Simulation summary

* one additional C atom incorporated in an amorphous Ir45Ta55 matrix, one periodic cell, energetically preferred site, d(Ta) = 2.11, 2.14, 2.19, 2.22, 2.34, 2.42 Å: DFT (r2SCAN) (remark: a learned potential made the glass) frequency of the lowest of three localized C vibrations with the host held fixed 458 cm-1, middle of the three C normal-mode frequencies in a rigid host 605 cm-1, ω_max of the three C vibrational modes in the frozen-host approximation 679 cm-1